r²SCAN+rVV10 predicts that a wurtzite Al₀.₆₇Sc₀.₃₃N(0001) capacitor with short-circuited Mo(110) electrodes (8 cation planes thick, ordered alloy with zigzag chains of the rarer cation, bcc Mo strained to fit the film, abrupt single-domain model, with Nb in place of the metal of the electrode's first plane at its top interface, polarized away from the top interface) (remark: not checked against measurements) has a ΔΦB,n,top relative to the unmodified interface of -0.38 eV.
TASK on r²SCAN+rVV10 geometries gives (0001)-oriented wurtzite Al₀.₆₇Sc₀.₃₃N between short-circuited titanium-terminated TiN(111) electrodes (8-cation-plane film with zigzag chains of the minority cation, rock-salt TiN strained to the film lattice, abrupt single-domain model, top interface with Pt substituted for the electrode's first-plane metal, P directed away from it) (remark: not checked against measurements; the electrode is strained by up to 5.6%; an electrode reconstructed) a ΔΦB,n,top relative to the unmodified interface of 1.13 eV.